| Compound | Case | Method | Remark | Result |
|---|---|---|---|---|
| dissociation of adsorbed Al(CH3)3Cl into adsorbed Al(CH3)3 and Cl on Rh(211) | - | RPBE//rev-vdW-DF2 | a pose with a barely broken bond is lower; the saddle is mainly another motion than the bond's breaking; further bonds break past the saddle | reaction barrier measured from the adsorbed reactant 0.06 eV |
| the reaction CoCp(CO)2* → CoCp(CO)* + CO* on Al/Co-terminated CoAl(110) | - | optB88-vdW//rev-vdW-DF2 | the same calculation in rev-vdW-DF2 missed its lab check; the program warned about an electronic state; it probably has a faster way to split | reaction barrier measured from the adsorbed reactant 0.02 eV; apparent activation energy relative to the gas-phase reactant -2.81 eV |
| elementary step MoO2Cl2* → MoOCl2* + O* on NH-covered Mo(110) with 7.1 preadsorbed NH per nm² | slab area 1.12 × 10⁻¹⁴ cm² per cell | rev-vdW-DF2 | this method missed its lab check on clean surfaces' barriers; the layer rearranges into a higher form than its reference, and a lower one may exist; an adsorbed state may be short-lived; it may split as it lands; the layer has a lower arrangement that the search missed; the search may have missed a lower arrangement of the layer | reaction barrier measured from the adsorbed reactant 0.48 eV |
| the reaction Al(CH3CH(CH2)CH3)2(N(CH3)2)* → Al(CH3CH(CH2)CH3)2* + N(CH3)2* on Al-terminated Al3Ti(110) | - | rev-vdW-DF2 | this method missed its lab check | reaction barrier measured from the adsorbed reactant 0.83 eV; apparent activation energy relative to the gas-phase reactant -1.04 eV |
| *AlF2I → *AlFI + *F on Al3Ta(110) (Al-terminated) | - | r2SCAN+rVV10//rev-vdW-DF2 | the same calculation in rev-vdW-DF2 missed its lab check; the top lies below the separated reactants or products | reaction barrier measured from the adsorbed reactant 0.86 eV; apparent activation energy relative to the gas-phase reactant -1.92 eV |
| SiN_ads → N_ads + Si_ads step on the Si-terminated NiSi2(111) surface | - | RPBE//rev-vdW-DF2 | the surface itself rearranges | reaction barrier measured from the adsorbed reactant 1.03 eV |
| dissociation of adsorbed POF3 into adsorbed PF2O and F on Ir(111) | - | rev-vdW-DF2 | this method missed its lab check | reaction barrier measured from the adsorbed reactant 0.37 eV; apparent activation energy relative to the gas-phase reactant -0.05 eV |
| reaction Al(acac)(CH3)* → Al(acac)* + CH3* on Al-terminated θ-CuAl2(001) precovered with 10.9 O per nm² | 1.46 nm² cell, acac: acetylacetonate | optB88-vdW//rev-vdW-DF2 | the same calculation in rev-vdW-DF2 missed its lab check on clean surfaces' barriers; the surface itself rearranges; the layer rearranges into a lower form than its reference; the layer has a lower arrangement that the search missed; the barrier may be too high, as the path starts above the reactants' lowest state; counts from the reactant's rearranged layer; the top may be too high, as its layer is in a higher form than the reactant's; may include a further rebuilding of the surface; the path may rise further; only an estimate, as no saddle converged | reaction barrier measured from the adsorbed reactant 1.98 eV |
| dissociation of adsorbed CH3CCHC into adsorbed CH2CCHC and H on Ru(10-11) | - | rev-vdW-DF2 | this method missed its lab check | reaction barrier measured from the adsorbed reactant 0.42 eV |
| *CH3F → *CH3 + *F on Mo3Si(110) (Si-terminated) | - | rev-vdW-DF2 | this method missed its lab check; a structure isn't fully relaxed | reaction barrier measured from the adsorbed reactant 0.86 eV; apparent activation energy relative to the gas-phase reactant 0.56 eV |
| the reaction CH3C(CH)N* → CH3CN* + CH* on Ni(111) | - | rev-vdW-DF2 | this method missed its lab check | reaction barrier measured from the adsorbed reactant 0.94 eV |
| the reaction Al(CH3CH(CH2)CH3)Cl2* → AlCl2* + CH3CH(CH2)CH3* on Al/Rh-terminated RhAl(110) | - | optB88-vdW//rev-vdW-DF2 | the same calculation in rev-vdW-DF2 missed its lab check; an earlier saddle may be higher | reaction barrier measured from the adsorbed reactant 0.40 eV; apparent activation energy relative to the gas-phase reactant -1.69 eV |
| *CH3CHCH → *CH2CHCH + *H on t-MoSi2(112) (tetragonal phase, Si-terminated) | - | RPBE//rev-vdW-DF2 | - | reaction barrier measured from the adsorbed reactant 1.02 eV |
| cyclo[CCHCHCHCH]* -> CHCHCHCHC* on Al/Ir-terminated IrAl(110) | - | r2SCAN+rVV10//rev-vdW-DF2 | the same calculation in rev-vdW-DF2 missed its lab check | reaction barrier measured from the adsorbed reactant 0.77 eV |
| dissociation of adsorbed BN into adsorbed B and N on Al/Ni-terminated NiAl(110) | - | optB88-vdW//rev-vdW-DF2 | the same calculation in rev-vdW-DF2 missed its lab check | reaction barrier measured from the adsorbed reactant 1.76 eV |
| surface reaction SiHF3* → SiF3* + H* on the Si-terminated PtSi(011) surface (axes b < a < c) | - | r2SCAN+rVV10//rev-vdW-DF2 | the same calculation in rev-vdW-DF2 missed its lab check | reaction barrier measured from the adsorbed reactant 0.35 eV; apparent activation energy relative to the gas-phase reactant 0.08 eV |
| the reaction cyclo[CH(SiH2)CHCHCHCH]* → cyclo[CH(SiH)CHCHCHCH]* + H* on Ni/Si-terminated NiSi(010) (axes b < a < c) | - | r2SCAN+rVV10//rev-vdW-DF2 | the same calculation in rev-vdW-DF2 missed its lab check | reaction barrier measured from the adsorbed reactant 0.25 eV |
| *SiHN(CH3)2 → *SiN(CH3)2 + *H on TaSi2(10-12) (Si-terminated) | - | rev-vdW-DF2 | this method missed its lab check | reaction barrier measured from the adsorbed reactant 0.20 eV |
| the reaction Ir(C2H4)(Cp)* → Ir(C2H4)* + (Cp)* on Si-terminated IrSi(011) (axes b < a < c) | - | RPBE//rev-vdW-DF2 | - | reaction barrier measured from the adsorbed reactant 0.55 eV |
| formation of HCHO* and an adsorbed hydrogen atom from CH2OH* on silicon-terminated C49-type TiSi2(021) (Miller indices for a < c < b) | - | rev-vdW-DF2 | this method missed its lab check | reaction barrier measured from the adsorbed reactant 0.70 eV |
| breakdown of TiH(NH) already adsorbed on N/Ti-terminated TiN(100) into TiH* and NH* | - | optB88-vdW//rev-vdW-DF2 | the same calculation in rev-vdW-DF2 missed its lab check | reaction barrier measured from the adsorbed reactant 2.45 eV |
| the reaction Ta(NH3)Cl2* → TaCl2* + NH3* on N-terminated ε-TaN(10-11) | - | optB88-vdW//rev-vdW-DF2 | the same calculation in rev-vdW-DF2 missed its lab check; the barrier may be too low, as DFT didn't follow the whole path | reaction barrier measured from the adsorbed reactant 0.42 eV |
| the reaction cyclo[CCHCHCHCH]* → cyclo[CCCHCHCH]* + H* on Si-terminated CoSi2(111) | - | optB88-vdW//rev-vdW-DF2 | the same calculation in rev-vdW-DF2 missed its lab check | reaction barrier measured from the adsorbed reactant 1.12 eV |
| Al(CH3CH(CH2)CH3)Cl* dissociation to AlCl* + CH3CH(CH2)CH3* on γ-TiAl(110) (Al-terminated) | - | optB88-vdW//rev-vdW-DF2 | the same calculation in rev-vdW-DF2 missed its lab check | reaction barrier measured from the adsorbed reactant 0.42 eV |
| reaction Rh(CH2CHCH)* → Rh* + CH2CHCH* on Si-terminated MnP-type RhSi(011) (axes b < a < c) | - | r2SCAN+rVV10//rev-vdW-DF2 | the same calculation in rev-vdW-DF2 missed its lab check; DFT didn't follow the whole path | reaction barrier measured from the adsorbed reactant 0.46 eV |
| the reaction SiCl3I* → SiCl3* + I* on Si-terminated TiSi(210) (axes b < c < a) | - | rev-vdW-DF2 | this method missed its lab check | reaction barrier measured from the adsorbed reactant 0.19 eV; apparent activation energy relative to the gas-phase reactant -0.66 eV |
| reaction Zr(CH3)* → Zr* + CH3* on Si-terminated ZrSi2(021) (axes c < a < b) | - | r2SCAN+rVV10//rev-vdW-DF2 | the same calculation in rev-vdW-DF2 missed its lab check; an earlier saddle may be higher | reaction barrier measured from the adsorbed reactant 0.20 eV |
| the reaction WO2I2* → WO2I* + I* on W(110) | - | RPBE//rev-vdW-DF2 | - | reaction barrier measured from the adsorbed reactant 0.21 eV; apparent activation energy relative to the gas-phase reactant -3.28 eV |
| reaction Sc(CH3CH(CH2)CH3)I2* → Sc(CH3C(CH2)CH3)I2* + H* on Al/Sc-terminated Al3Sc(111) | - | optB88-vdW//rev-vdW-DF2 | the same calculation in rev-vdW-DF2 missed its lab check; the barrier may be too low, as DFT didn't follow the whole path | reaction barrier measured from the adsorbed reactant 0.64 eV |
| MoOCl* decomposition to MoO* + Cl* over Mo/N-terminated β-Mo2N(001) | - | RPBE//rev-vdW-DF2 | the saddle has no imaginary mode on a rigid slab | reaction barrier measured from the adsorbed reactant 1.17 eV |
| the reaction Hf(N(CH3)2)3(NH2)* → Hf(N(CH3)2)3* + NH2* on Hf/N-terminated HfN(100) | - | rev-vdW-DF2 | this method missed its lab check | reaction barrier measured from the adsorbed reactant 1.23 eV |
| dissociation of adsorbed CH2NCHC(CH2)O into adsorbed CH2C(O)CHNCH and H on Cu(111) | - | rev-vdW-DF2 | this method missed its lab check | reaction barrier measured from the adsorbed reactant 1.33 eV |